DFT results

At the r²SCAN level, ordered Cs0.5Li0.5ZnH3 (#15) shows a DOS effective mass m_d* of the conduction band of 0.66 mₑ, a N_c at room temperature of 1.3e+19 cm⁻³, a spacing of the two lowest CBs of 0.33 eV, a m_h* of 1.5 mₑ, a valence-band density-of-states effective mass of 1.8 mₑ and a N_v at room temperature of 6.1e+19 cm⁻³.
At the r²SCAN level, K5H3F2 (#12) shows a DOS effective mass m_d* of the conduction band of 1.2 mₑ, a N_c at room temperature of 3.3e+19 cm⁻³, a spacing of the two lowest CBs of 0.54 eV, a m_h* of 2.6 mₑ, a valence-band density-of-states effective mass of 5.7 mₑ and a N_v at room temperature of 3.4e+20 cm⁻³.
At the r²SCAN level, Ag5AuF4 (#8) shows a DOS effective mass m_d* of the conduction band of 2.2 mₑ, a N_c at room temperature of 8e+19 cm⁻³, a spacing of the two lowest CBs of 1.84 eV, a m_h* of 3.7 mₑ, a valence-band density-of-states effective mass of 10 mₑ and a N_v at room temperature of 8.2e+20 cm⁻³.
At the r²SCAN level, Na3HoSi2O7 (P63/m) shows a DOS effective mass m_d* of the conduction band of 0.52 mₑ, a N_c at room temperature of 9.3e+18 cm⁻³, a spacing of the two lowest CBs of 0.63 eV, a m_h* of 24 mₑ, a valence-band density-of-states effective mass of 22 mₑ and a N_v at room temperature of 2.5e+21 cm⁻³.
At the r2SCAN+rVV10 level, FrNaPo (P4/nmm) shows a DOS effective mass m_d* of the conduction band of 0.17 mₑ, a N_c at room temperature of 1.7e+18 cm⁻³, a spacing of the two lowest CBs of 0.98 eV, a m_h* of 1.3 mₑ, a valence-band density-of-states effective mass of 2.1 mₑ and a N_v at room temperature of 7.6e+19 cm⁻³.
According to r2SCAN+U, CaCoSi2O6 (C2/c) has a DOS effective mass m_d* of the conduction band of 37 mₑ, a N_c at room temperature of 5.6e+21 cm⁻³, a CB1–CB2 separation within the CBM spin channel of 0.00 eV, a m_h* of 14 mₑ, a valence-band density-of-states effective mass of 9.7 mₑ and a N_v at room temperature of 7.6e+20 cm⁻³.
At the r²SCAN level, Ba2Ti6O11N2 (#12) shows a DOS effective mass m_d* of the conduction band of 12 mₑ, a N_c at room temperature of 1.1e+21 cm⁻³, a spacing of the two lowest CBs of 0.01 eV, a m_h* of 1.8 mₑ, a valence-band density-of-states effective mass of 1.9 mₑ and a N_v at room temperature of 6.7e+19 cm⁻³.
According to r2SCAN+U+rVV10, Rb2FeBr4 (#2) has a DOS effective mass m_d* of the conduction band of 23 mₑ, a N_c at room temperature of 2.7e+21 cm⁻³, a CB1–CB2 separation within the CBM spin channel of 0.00 eV, a m_h* of 49 mₑ, a valence-band density-of-states effective mass of 16 mₑ and a N_v at room temperature of 1.6e+21 cm⁻³.